Simulation summary

Tl2SCl6 (Immm) by PBEsol -> volume per atom 24.8 Å³ per atom